First-principles data

r²SCAN+rVV10 predicts that a neutral Sb atom on As's site in GaAs (001) (clean, c(4x4) alpha phase) (1.28 nm² supercell) (remark: this method missed its lab check) has a segregation energy from the eighth atomic layer to the sixth atomic layer (negative if favourable) of 0.01 eV.

harmonic transition-state theory on rev-vdW-DF2 predicts that the decomposition of chemisorbed or physisorbed TiNCl3 to surface-bound TiNCl2 and Cl on N/Ti-terminated TiN(100) (remark: this method missed its lab check on barriers) has a log₁₀ of the forward rate constant k<sub>f</sub> (s⁻¹) at 200 °C of 5.9, a log₁₀ of the forward rate constant k<sub>f</sub> (s⁻¹) at 300 °C of 7.1, a log₁₀ of the forward rate constant k<sub>f</sub> (s⁻¹) at 400 °C of 8.0 and a log10 of the reverse rate constant in s⁻¹ at 300 °C, per site at unit coverages of 9.0.

scalar-relativistic r²SCAN gives a neutral As atom interacting with a neutral Tl atom in vacuum (most stable electronic state found within the spin-unrestricted approach) a twice the total spin projection (2S_z) at 0.35 Å of 2, a twice the total spin projection (2S_z) at 0.45 Å of 2, a twice the total spin projection (2S_z) at 0.5 Å of 2, a twice the total spin projection (2S_z) at 0.6 Å of 2, a twice the total spin projection (2S_z) at 0.7 Å of 2 and a twice the total spin projection (2S_z) at 0.8 Å of 0.00.

harmonic transition-state theory on rev-vdW-DF2 predicts that the reaction Al(N(CH3)2)3I* → Al(N(CH3)2)2I* + N(CH3)2* on Al-terminated Al3Ti(110) (remark: this method missed its lab check on barriers) has a log₁₀ of the forward rate constant k<sub>f</sub> (s⁻¹) at 200 °C of 9.1, a log₁₀ of the forward rate constant k<sub>f</sub> (s⁻¹) at 300 °C of 9.8, a log₁₀ of the forward rate constant k<sub>f</sub> (s⁻¹) at 400 °C of 10.3 and a log10 of the reverse rate constant in s⁻¹ at 300 °C, per site at unit coverages of -0.1.

B3LYP-D4/C-PCM with no outer waters gives the aqueous [Ti(HCO<sub>3</sub>)(OH)<sub>3</sub>(H<sub>2</sub>O)<sub>2</sub>] complex (distorted octahedral, singlet, ligand bound by 1 O, protonated at O; ligand, in any protonation state: carbonate) a max. harmonic vib. freq. of 3830 1/cm.

scalar-relativistic r²SCAN gives a homonuclear pair of neutral iridium atoms in isolation (lowest potential curve found, separated-atom asymptote set to zero) (remark: not checked against measurements) a V(r = 1 Å) of 307.7 eV.

RPBE//rev-vdW-DF2 predicts that the reaction CHCHC* → CHC* + CH* on Si-terminated IrSi(011) (axes b < a < c) (remark: the barrier may be far too high, as the path may not begin at the reactant's lowest pose) has a transition-state energy relative to the adsorbed reactant of 1.90 eV.

ωB97M-V/C-PCM//B3LYP-D4 with no outer waters and a literature proton hydration energy gives the aqueous equilibrium [MoOCl(OH)2(H2O)2] + Cl⁻ + H⁺ ⇌ [MoOCl2(OH)(H2O)2] + H2O (remark: not checked against measurements, and ωB97M-V/SMD's mean absolute error on binding constants is 8.1 log units) a log K at 25 °C of 0.8.

ωB97M-V/C-PCM//B3LYP-D4 predicts that the aqueous cleavage of the Si-Si bond of SiF-Si across the dimer of a nine-atom cage cut from Si(100) and capped with H (a cluster model of silicon) by F⁻ (3 further explicit waters, etchant at 1 mol/L, associative path) (remark: this method missed its lab check; no saddle was found, so a constrained structure stands in for it) has a ΔG‡ of TS2 (Si–Si scission, 25 °C) measured from the separated reactants of 22.8 kJ/mol and a Gibbs energy ΔG of transition state 3 (silicon–oxygen bond formation) at 25 °C with respect to the reactants at infinite separation of 23.4 kJ/mol.

PBE0-D3(BJ)/SMD//B3LYP-D4 predicts that the attack of HF(aq) that breaks the Si–N bond of Si(NH<sub>2</sub>)<sub>2</sub>(OH)-NHSiH<sub>3</sub> (a cluster representing silicon nitride) (3 extra explicit H2O, [etchant] = 1 M, associative alternative to the lowest pathway found) (remark: this method missed its lab check; ωB97M-V's Si-N barriers are far below those from measured etch rates) has an overall free-energy barrier ΔG‡ (25 °C, largest climb from the reactants or any earlier minimum) of 47.3 kJ/mol.

LAK ΔSCF on r²SCAN geometries gives an In atom (neighbours O at 2.09, 2.14, 2.17, 2.20 and 2.39 Å; nearest metal Ga at 3.08 Å; 3.12 Å from the defect) at interstitial H (charge +1; as a hydroxyl; nearest metals Ga at 2.5 Å, Ga at 2.5 Å, In at 2.6 Å, Ga at 2.7 Å and In at 3.1 Å) in amorphous In-Ga-Zn oxide (In:Ga:Zn = 2:2:1) (remark: not checked against measurements; a learned potential made the glass; without the cell's charged background, about 0.2 eV higher per unit of positive charge) an In 3d BE shift vs. mean In BE of the defect-free film of 0.72 eV.

r²SCAN+rVV10//rev-vdW-DF2 gives CH<sub>2</sub>CH* → CH<sub>2</sub>* + CH* on Ni(111) (remark: not checked against measurements) a ΔE<sub>rxn</sub> (species adsorbed separately) of 0.16 eV.

LDA predicts that perovskite SrTiO3 with 1 Ti for Sr and 1 Sr vacancy in 4 formula units (lowest arrangement found, stress-free, space group P1, pseudocubic axes a ≤ b ≤ c, single domain at 0 K and fixed strain) (remark: the same calculation in r2SCAN+rVV10 missed its lab check; omits the quantum motion that keeps real SrTiO3 non-polar) has an average static permittivity ⟨ε<sub>s</sub>⟩ of 27.1, a static dielectric constant along a of 29.0, a zero-frequency dielectric constant for E ∥ b of 35.3 and a c-axis static dielectric constant of 17.1.

r²SCAN+rVV10 gives single Zr atom on freestanding pristine hexagonal bilayer SiO<sub>2</sub> (where the adatom comes to rest) (remark: this method missed its lab check) an absolute out-of-plane displacement from the sheet mid-plane of 2.44 Å.

r²SCAN + dilute-defect thermodynamics predicts that HfAl [Cmcm] (Al-rich by 0.2 at.%) (remark: this method missed its lab check on diffusion in compounds; a lower path may exist) has a Q<sub>eff</sub> ∥ c (300 °C, Al antisite-vacancy pair, formation + migration) of 3.92 eV and a Q<sub>2V</sub>,eff (∥ c, 300 °C), E<sub>f</sub>,2V + E<sub>m</sub>,2V of 5.65 eV.

LDA predicts that polar orthorhombic (Pca21) Hf0.5Zr0.5O2 with Al on 6.25% of the cation sites and compensating vacancies on 1.56% of the O sites ((001) film at -1% biaxial strain, one quasi-random Hf15Zr15Al2O63 cell, uniform polarization reversal through the tetragonal structure) (remark: not checked against measurements; the tetragonal structure is distorted) has a ferroelectric switching barrier of 53.6 meV per formula unit, an energy of the polarization-reversed state with respect to the starting state, for a fixed dopant arrangement of 41.8 meV per formula unit and a switched charge density along c divided by two (P<sub>s</sub>) of 50.5 μC cm⁻².

PBE0-D3(BJ) gives the gas-phase reaction Zr(SiMe3)(OMe)3 → Zr(OMe)3 + SiMe3 (remark: not checked against measurements) a bond dissociation enthalpy (BDE) at 298 K of 234.6 kJ/mol and a ΔrS(298 K, 1 bar) of 169 J/(mol K).

r²SCAN on HSE06 geometries gives the Fe<sub>i</sub> defect in monoclinic hafnium dioxide (charge +3, spin 3/2, about Ci symmetry, nucleus: O with 1 Fe at 1.81 Å and 3 Hf at 2.19 to 2.29 Å, 1.81 Å from the atom with the most spin, mean of 2 alike) a ¹⁷O quadrupole coupling constant of -3.26 MHz and an integrated spin magnetization in the atom's Voronoi volume of 0.092 electrons.

r²SCAN-D4//ωB97X-D3(BJ) gives the gas-phase dissociative ionization e⁻ + GaCl(NMe2)2 → Ga(NMe2)2 + Cl⁺ + 2 e⁻ (remark: not checked against measurements) a thermodynamic threshold (T = 0 K) of 17.47 eV.

r²SCAN+rVV10 predicts that HfCl4 adsorbed on bare (111) face of platinum (surface cell area 1.07 nm²) (remark: its electronic state is in doubt) has a difference in cell dipole moment, after minus before adsorption (positive if its positive end points outward) of -0.03 e Å, an adsorption-induced change in work function, ΔW of 0.05 eV, a zero-point vibrational energy correction to E<sub>ads</sub> of 0.02 eV and a ΔS<sub>ads</sub> (harmonic, 250 °C, 1 bar) of -176 J/(mol K).

ωB97X-D3(BJ) predicts that the transition state of the gas-phase silylation Nb((CH3)3CN)(N(CH3)2)3 + SiH4 → Nb((CH3)3CN)(N(CH3)2)2(SiH3) + HN(CH3)2 (singlet path) has a forming H–N bond length of 1.20 Å and a Mayer bond order between the bond-forming H and N atoms of 0.46.

scalar-relativistic r²SCAN gives a neutral As atom interacting with a neutral Mo atom in vacuum (most stable electronic state found within the spin-unrestricted approach) a twice the total spin projection (2S_z) at 0.7 Å of 1, a twice the total spin projection (2S_z) at 0.8 Å of 1, a twice the total spin projection (2S_z) at 0.9 Å of 1, a twice the total spin projection (2S_z) at 1 Å of 1, a twice the total spin projection (2S_z) at 1.1 Å of 1 and a twice the total spin projection (2S_z) at 1.2 Å of 1.

rev-vdW-DF2 gives Al(CH<sub>3</sub>CH(CH<sub>2</sub>)CH<sub>3</sub>)I2(ads) on Al<sub>3</sub>Sc(111) terminated by a mixed Al/Sc layer (remark: some starts fell apart, so it may be short-lived) an adsorption-induced change in zero-point energy of -0.01 eV, a net adsorbate charge (Bader partitioning of the electron density) of -0.90 e, an adsorbate-induced work function change, one adsorbate per 1.16 nm² of -0.10 eV and a largest harmonic frequency of the adsorbed species of 3003 1/cm.

ωB97M-V/SMD//B3LYP-D4 gives the wet-etch step in which liquid water breaks the Si-C bond of Si(CH<sub>2</sub>SiH<sub>3</sub>)<sub>2</sub>F-CH<sub>2</sub>SiH<sub>3</sub> (cluster model for SiC or SiCO) (+3 explicit H2O, pure H2O, associative) (remark: this method missed its lab check; in ωB97M-V/SMD it lies below a neighboring minimum, so is no barrier from that side) a relative Gibbs energy of TS2 (hydrogen transfer, 25 °C, separated reactants as zero) of 109.7 kJ/mol.

rev-vdW-DF2//r²SCAN+rVV10 predicts that benzotriazole adsorbed on bare (110) face of molybdenum (surface cell area 1.12 nm²) (remark: this method missed its lab check on desorption) has a molecular adsorption energy (negative if bound) of -3.72 eV.

PBEsol gives a NaCl-type SrO–BaO superlattice with (110) orientation (repeating sequence of 2 then 1 cation planes, unstressed cell) (remark: not checked against measurements) an energy relative to 0.667 rock-salt SrO + 0.333 rock-salt BaO of 42.8 meV per formula unit.

r2SCAN gives C [Fd-3m] (in biaxial tension in (100), equal strains in the plane, free along its normal) (remark: not checked against measurements) a first-peak true stress of the perfect crystal in biaxial tension of 115.2 GPa, a biaxial engineering strain ε<sub>peak</sub> corresponding to the peak stress of 26 % and a theoretical strength as a fraction of the biaxial elastic modulus of 0.095.

LAK on r²SCAN geometries predicts that an O atom (bonded to 1 In, 1 Ga and 1 Zn; 4.00 Å from the defect) at an O vacancy (charge 0; the missing O was bonded to 2 In and 2 Zn; nearest metals Zn at 1.7 Å, In at 1.9 Å, In at 2.1 Å, Zn at 2.6 Å and Zn at 3.2 Å) in amorphous phase of InGaZnO<sub>4</sub> (270 K/ps quench) (remark: such values missed their lab check; a learned potential made the glass) has an electric quadrupole coupling constant C_Q of the O-17 nucleus of 4.50 MHz.

HSE06 gives Nb on W's site in free-standing monolayer WSe2 (2H) under 4% biaxial tension (remark: a lower bound, as the guest's own compounds aren't counted; not checked against measurements) an E<sub>f</sub> (q = 0, W-rich, μ_Nb = μ(bcc Nb)) of -1.26 eV and an E<sub>f</sub> (q = 0, Se-rich, μ_Nb = μ(bcc Nb)) of -3.06 eV.

RPBE on rescaled r²SCAN geometries gives the bound vacancy–iodine pair in metallic rhodium [Fm-3m] (iodine uptake from gaseous I2 at a site bordered by 12 Rh, counting the cost of creating the vacancy) (remark: not checked against measurements) an E<sub>sol</sub> (no ZPE) of 2.62 eV and a zero-point-corrected dissolution energy (zero-point term from r²SCAN) of 2.64 eV.

RPBE//rev-vdW-DF2 gives *SiHCH<sub>3</sub> → *CH<sub>3</sub> + *SiH on the Si-terminated (110) facet of Mo<sub>3</sub>Si a transition-state energy relative to the adsorbed reactant of 1.26 eV.

PBEsol predicts that the rutile polymorph of TiO<sub>2</sub> ((111) film strained to 25% of the lattice mismatch with IrO<sub>2</sub>, space group C2/m, ideal rutile axes with a ≤ b) (remark: the same calculation in PBEsol on the r2SCAN+rVV10 structure missed its lab check; its symmetry isn't settled) has an optical dielectric constant along the a axis of 7.27, a b-axis optical permittivity of 7.27 and a high-frequency dielectric constant along c of 8.74.